RPBE predicts that zirconium diffusion along the CSL heterointerface of Rh(111) and O-terminated low-quartz SiO2(0001) (13:4 coincidence cell, rotation angle 13.9°, SiO2 strained by -1.5% and -1.5%) (remark: the same calculation in r2SCAN missed its lab check; an idealized interface; metastable, as the host can rebuild around the defect) has a substitutional zirconium–rhodium vacancy pair energy relative to the most stable zirconium state there of 1.05 eV and an interstitial or interstitialcy Zr defect energy, with the most stable Zr state there as zero of 1.30 eV.